Simulation summary

According to r2SCAN+D3(BJ)-ATM, monoclinic Tl2NaKO2 (#8) has a static dielectric constant of 9.7.

According to HSE06+D3(BJ), trigonal ordered NbS0.75Se1.25 (#156) has a V/N of 19.7 A^3/atom.

According to HSE06, AuCuGa2O4 (P-6m2) (at 16 GPa) has a lattice parameter a of 2.899 Å, a unit-cell parameter c of 11.68 Å, a calculated density of 9.062 g/cm³, an average nearest-neighbour interatomic distance of 1.907 Å, a min. O–1NN distance of 1.813 Å and a longest O bond length in the first coordination shell of 2.039 Å.

At the RS-DDH level, trigonal PtSn2Zr2S10 (#164) (at 1 gigapascals) shows a theoretical bandgap energy of 1.19 eV.

At the HSEsol level, rhombohedral ordered Ga0.75Al0.25P (#160) shows a theoretical minimum direct energy gap of 2.596 eV.

At the HSE06 level, hexagonal Zr3Mg (#194) (remark: doubtful: the average over energy may be far from the value at the Fermi level itself, and can even change the other way) shows a mean density of states in a window of roughly ±0.2 eV centred on EF of 1.116 states/eV per atom.

At the r2SCAN+D3(BJ) level, tetragonal NOClF4 (#108) (at 4.5 gigapascals) (remark: without LO-TO splitting) shows a highest Γ-point phonon frequency of 2299 cm^-1.

According to PBEsol, cubic Mg6NPAs2 (#225) has a hole effective mass (harmonic mean over directions) of 0.150 m_e, an arithmetic mean of the Voigt and Reuss shear moduli of 37.38 GPa, a Hill Young's modulus EH of 95.39 GPa, a C11 of 155.3 GPa and a C12 of 28.89 GPa.

At the HISS level, cubic ReSSe (#216) shows a V/N of 18.5 A^3/atom.

At the PET-OMat-S (machine-learned potential) level, HfTaSi (P4/nmm) shows a ΔEf of -0.63 eV/atom.

At the HSE06 level, tetragonal MgBa4Te5 (#139) shows a ΔEf of -1.74 eV/atom.

At the PBEsol level, cubic IrNaCs2O6 (#225) shows a bulk elastic modulus of 43 GPa.